Computed values

Within r2SCAN, Li4SrYb2P4 (Immm) is found to have a net magnetic moment μ of 0.0 μ_B/atom. Ce4CBr2Cl3 (C2/m) was studied in r²SCAN+U, where its net magnetic moment μ equals 0.1 μ_B/atom. Ni2Fe3P6TeO24 (R3) was studied in r²SCAN+U, where its net magnetic moment μ equals 0.0 μ_B/atom. Within r²SCAN+U, Fr2NaCeI6 (Fm-3m) is found to have a net magnetic moment μ of 0.1 μ_B/atom. Ba2CrUO6 (Fm-3m) was studied in r²SCAN+U, where its net magnetic moment μ equals 0.0 μ_B/atom. Ce4GePo3 (I4/mmm) was studied in r²SCAN+rVV10, where its net magnetic moment μ equals 0.6 μ_B/atom. MgMnO(AsO4) (P212121) was studied in r²SCAN+U, where its net magnetic moment μ equals 0.5 μ_B/atom. Within r²SCAN+U, ZnMn2CrO6 (P1) is found to have a net magnetic moment μ of 1.0 μ_B/atom. KPt(PO4)2 (P-3) was studied in r2SCAN, where its net magnetic moment μ equals 0.1 μ_B/atom. Within r2SCAN, Sc2NiGa5 (I4/mmm) is found to have a net magnetic moment μ of 0.0 μ_B/atom. Ba6AuI3Br2 (C2/m) was studied in r²SCAN+rVV10, where its net magnetic moment μ equals 0.0 μ_B/atom. Within r²SCAN+U, Y2BiFeO7 (Imma) is found to have a net magnetic moment μ of 0.0 μ_B/atom.